DFT results

Crystal	System	Method	Remark	Result
additional magnesium atom in the amorphous Y2O3 matrix	charge +2, mean over cells	DFT (r2SCAN)	not checked against measurements; a learned potential made the glass	effective migration barrier over 10 Å, measured from the lowest site 3.21 eV
Fe(110) with an adatom	reaction Fe(CH3COO)* → Fe(CH3COO)(g) at the added Fe atom (originally bonded to 4 Fe), 1.44 nm² cell	rev-vdW-DF2//r2SCAN+rVV10	not checked against measurements; a state may be metastable	E_des of the etch product 4.67 eV